First-principles data

TaMo2AlB8 (No. 191) / MS-PBEl / calculated band gap 0.00 eV
TaRhGe (No. 216) / PBEsol0 / calculated band gap 2.48 eV
Sc3ZnAlIn (No. 139) / BEEF-vdW / calculated band gap 0.00 eV
NbMoSeTe3 (No. 156), (0001) in-plane biaxial strain of +3%, no out-of-plane cell relaxation / rMGGAC / calculated band gap 0.00 eV
GaPSSe3 (No. 1), (001) plane strained biaxially by +0.5% / hybrid DFT (HSE06) / calculated band gap 2.59 eV
NiPb4 (Fmmm) / rev-vdW-DF2 / calculated band gap 0.00 eV
La3YAs4 (No. 65), using the La3YSb4 cell parameters / DFT (r2SCAN) / calculated band gap 0.31 eV
Gd3ZrO (No. 115) / LDA+U / calculated band gap 0.00 eV
LiBeP (No. 129), uniaxial [001] strain of +1.5%, laterally clamped / DFT (LDA) / calculated band gap 1.48 eV
WV3N4 (No. 25) / hybrid DFT (HSE06) / calculated band gap 0.00 eV
SrSbBiO6 (No. 149) / HISS / calculated band gap 4.08 eV
Ag2Ga2Te3S (C2) / MS-PBEl / calculated band gap 0.62 eV
SrHe2TiF6 (No. 225) / HLE16 / calculated band gap 4.56 eV
TaMoCN (No. 31) / revTPSS / calculated band gap 0.00 eV
In7P5Sb2 (No. 160) / PBEsol+D3 / calculated band gap 0.00 eV
β-HfMo2O8 (C2/c) / hybrid DFT (HSE06) / calculated band gap 4.38 eV